Calculated properties

Task: estimate the r²SCAN result for orthorhombic CsOH [Pnma].
Answer: ρ 4.07 g/cc, formation energy with respect to competing phases 22 meV/atom and cohesive energy Ec 3.34 eV per atom

Q: What does an optimally tuned hybrid (PBE-based) give for CdI2-type GeI₂?
A: The SR exact-exchange weight from optimal tuning is 30.1 % and the Wannier function spread (tuning orbital) is 3.83 Å².